DFT results

bare WC(0001), ending in W, reaction C4H12NSi* → CH3* + C3H9NSi* at a full inhibitor layer of (dimethylamino)trimethylsilane (bound by SiMe3(NMe2) → SiC4H12N* + CH3*; 1.1 per nm²), 0.88 nm² cell / r2SCAN+rVV10 / Si–C separation at the saddle point for the bond that breaks 2.48 Å / lower bound on the imaginary frequency of the transition state 255 1/cm / ZPVE contribution to the activation energy -0.04 eV
clean (110) facet of W, reaction C11H26NSi* → C8H17* + C3H9NSi* at a full inhibitor layer of (dimethylamino)dimethyl(octyl)silane (bound by SiMe2(nOct)(NMe2) → SiC11H26N* + CH3*; 1.3 per nm²), 1.48 nm² cell / r2SCAN+rVV10 (remark: an unconfirmed saddle; the saddle may be that of another motion) / Si–C separation at the saddle point for the bond that breaks 2.89 Å / lower bound on the imaginary frequency of the transition state 81 1/cm
bare Rh(111), reaction C5H14NSi* → CH2* + C4H12NSi* at a full inhibitor layer of (dimethylamino)trimethylsilane (bound by SiMe3(NMe2) → SiC5H14N* + ½ H2; 2.0 per nm²), 0.99 nm² cell / r2SCAN+rVV10 (remark: r2SCAN+rVV10's magnetism here may be an artefact) / Si–C separation at the saddle point for the bond that breaks 1.92 Å / lower bound on the imaginary frequency of the transition state 148 1/cm / ZPVE contribution to the activation energy -0.04 eV